1. W2MoTe4Se2 (P3m1), holes: HSE06 with spin–orbit coupling highest power factor normalised by the relaxation time at 300 K 2.4 ×10¹⁰ W/(m K² s), highest power factor normalised by the relaxation time at 600 K 4.1 ×10¹⁰ W/(m K² s), highest power factor normalised by the relaxation time at 900 K 9.7 ×10¹⁰ W/(m K² s)